DFT results

B2 MgAg (space group Pm-3m) by r2SCAN meta-GGA => density of states within about 0.2 eV of the Fermi energy 0.268 states/eV per atom, Drude plasma energy ħω_p averaged over directions 8.640 eV, ρ0λ averaged over transport directions 9.230 10⁻¹⁶ Ω m²